Computed values

Y8ZnTe4S3 (space group R-3m) by r2SCAN+rVV10 → unscreened plasma energy of the conduction electrons 2.65 eV, unscreened plasma energy (minimum over polarisation directions) 2.06 eV, lowest plasmon frequency 16.36 eV, solar absorptivity of the opaque material 55 %, luminous transmittance of a 10 nm thick film 52 %, hyperbolic spectral bandwidth Δ(ħω) 0.00 eV
Ag2W2O7 (space group C2/m) by r2SCAN → principal component of the electric field gradient at the silver site -3.68 ×10²¹ V/m², Ag quadrupolar asymmetry parameter ηQ 0.46, principal component of the electric field gradient at the tungsten site 24.3 ×10²¹ V/m², W quadrupolar asymmetry parameter ηQ 0.47
Eu2CdTl (space group Fm-3m) by r2SCAN → magnetic moment 0.0 μB/atom
HgCrBr3 (space group R-3) by r2SCAN+U+rVV10 → Curie point Tc 32 K, T_ord (mean field) 83 K, Weiss constant θ 83 K, magnon energy bandwidth 27 meV